Sn3SiO8 (space group C2/m) by DFT (PBEsol) => D_calc 6.444 g/cm3, ⟨dNN⟩ 1.903 angstrom, lattice parameter a 9.126 angstrom, cell parameter along the b axis 6.181 angstrom, c-axis lattice parameter 4.680 angstrom, β (conventional cell) 90.09 deg
AuAg2Sn (space group P-6m2) by DFT (PBE) => DOS near EF (about ±0.2 eV) 0.421 states/eV per atom, mean Fermi velocity ⟨vF⟩ 9.715 10⁵ m/s
AgTe2Se (space group I4/mmm) by r2SCAN meta-GGA (remark: doubtful) => DOS near EF (about ±0.2 eV) 0.504 states/eV per atom
ScTaO4 (space group Cmmm) by DFT (PBEsol) => lattice parameter a 6.660 angstrom, cell parameter along the b axis 6.852 angstrom, c-axis lattice parameter 3.112 angstrom, D_calc 6.780 g/cm3, ⟨dNN⟩ 1.997 angstrom, minimum first-shell coordination distance d_min of Sc 2.074 angstrom
TlGaSeTe (space group P-6m2), -2.25% [1-100] uniaxial strain, lateral dimensions fixed by PBE+D3(BJ) => ⟨dNN⟩ 2.675 angstrom, minimum first-shell coordination distance d_min of Se 2.545 angstrom, maximum first-shell bond length around selenium 2.565 angstrom
Re3Te2Se2Br, two-dimensional structure by DFT (PBEsol) => IP 5.9 eV
Hf3SnO8 (space group Amm2) by DFT-LDA => volume 11 Å³/atom
Gd2TiN3 (space group Immm) by DFT (PBEsol) => volume 13 Å³/atom
AlB4N3Sb2 (space group Cm) by DFT (PBEsol) => average distance from the Sb site to its 2 nearest neighbors 2.578 angstrom
NiAu2AgSn4 (space group P2/m) by SevenNet-l3i5 (machine-learned potential) (remark: without LO-TO splitting) => highest-frequency Γ mode without LO–TO splitting 177 cm⁻¹
LiBiF6 (space group R-3) by DFT-LDA => computed E_gap 3.2 eV
TiPdGe (space group P4/nmm), on the lattice of MoPdGe by DFT-LDA => DOS near EF (about ±0.2 eV) 0.819 states/eV per atom